Computed values

[DFT-r2SCAN] amorphous indium gallium zinc oxide with an atomic ratio of In:Ga:Zn = 10:1:1, In atom (bonded to 6 O at 2.08 to 2.34 Å), defect-free, melt-quenched sample 3 (remark: such values missed their lab check, which had only other elements; a learned potential made the glass): quadrupole coupling C_Q of ¹¹⁵In = 300 MHz, field-gradient asymmetry η = 0.47